Calculated properties

cluster of 3 Pt atoms on Ru(0001), most stable cluster geometry obtained, surface reaction not included; GGA-PBEsol (remark: the same calculation in r2SCAN+rVV10 missed its lab check; the program warned about an electronic state); E_b/n relative to isolated gas-phase atoms (positive = bound): 6.14 eV